Calculated properties

PBEsol+SOC run on Cr1 H6 Li1 Rb2 (space group P-3m1, trigonal) finished: magnetization M = 0.3 μB/atom
r²SCAN run on Cd5 Hg1 O6 (space group C2/m, monoclinic) finished: minimum distance from Cd to its nearest neighbors = 2.309 Å, largest Cd–ligand distance in the first coordination shell = 2.391 Å
PBEsol run on As1 Np1 S1 (space group P4/nmm, tetragonal) finished: density of electronic states g(E) within roughly 0.2 eV on either side of the Fermi level = 1.743 states/eV per atom, spin polarization ratio near the Fermi energy = 86.79 %, largest local spin magnetic moment μ_spin = 3.525 μB
r²SCAN run on Ge2 Sc2 Te7 (space group C2/m, monoclinic) finished: density of electronic states g(E) within roughly 0.4 eV on either side of the Fermi level = 0.429 states/eV per atom